Computed values

monoclinic CsBaTaS₄ (#11) by r²SCAN+rVV10 → electron effective mass 1.70 m₀
trigonal Ta₃SeI₄Br₃ (#156) by r²SCAN+rVV10 → electron effective mass 2.30 m₀
tetragonal Ca₃Mn₂O₇ (#139) by r²SCAN+U → electron effective mass 0.42 m₀
orthorhombic Rb₂PdMoS₄ (#70) by r²SCAN+rVV10 → electron effective mass 2.80 m₀
KCe2N3 (P63/mmc) by DFT-r2SCAN → electron effective mass 12.00 m₀
C13H11ClN2O7 (P-1) by r²SCAN+rVV10 → electron effective mass 11.00 m₀
monoclinic Rb₂SbB₃O₈ (#14) by DFT-r2SCAN → electron effective mass 0.69 m₀
triclinic RbTaH₂Cl₈ (#2) by r²SCAN+rVV10 → electron effective mass 4.80 m₀
trigonal TlCrGeCl₆ (#149) by r²SCAN+U+rVV10 → electron effective mass 5.40 m₀
tetragonal CrSnGeO₆ (#102) by r²SCAN+U → electron effective mass 6.50 m₀
monoclinic K₂Ni₂NpS₄ (#12) by DFT-r2SCAN → electron effective mass 3.30 m₀
triclinic C₂₄H₃₀Ho₂O₁₈P₆ (#2) by r²SCAN+rVV10 → electron effective mass 3.20 m₀
triclinic C₁₀H₁₂CdN₁₀O₁₂ (#2) by r²SCAN+rVV10 → electron effective mass 11.00 m₀
Ag5AuF4 (Cm) by DFT-r2SCAN → electron effective mass 0.60 m₀
orthorhombic Na₃Li₂AlSi₂O₈ (#64) by DFT-r2SCAN → electron effective mass 0.50 m₀
tetragonal Tl₄Mg₃Cl₁₀ (#139) by r²SCAN+rVV10 → electron effective mass 0.60 m₀
rhombohedral tungsten hexachloride (#148) by r²SCAN+rVV10 → electron effective mass 1.70 m₀
trigonal RbCrTeO₆ (#149) by DFT-r2SCAN → electron effective mass 37.00 m₀
triclinic NaBr₁₁ (#2) by r²SCAN+rVV10 → electron effective mass 0.82 m₀
triclinic C₂₈H₂₆Si₂ (#2) by r²SCAN+rVV10 → electron effective mass 3.80 m₀
rhombohedral SrPuBr₄ (#166) by r²SCAN+rVV10 → electron effective mass 0.51 m₀
triclinic C₁₃H₁₂AlCl₃N₂ (#2) by r²SCAN+rVV10 → electron effective mass 5.20 m₀
trigonal KMgPuBr₆ (#163) by r²SCAN+rVV10 → electron effective mass 48.00 m₀
WF6 (Pnma) by r²SCAN+rVV10 → electron effective mass 19.00 m₀